double perovskite Sr₂TiMoO₆ in Fm3̄m, no. 225 by LAK => computed band-gap energy 0.00 eV
TiRu3 in Pm-3m by MS-PBEl => density of states within about 0.2 eV of the Fermi energy 1.149 states/eV per atom, mean carrier speed at the Fermi energy 4.431 10⁵ m/s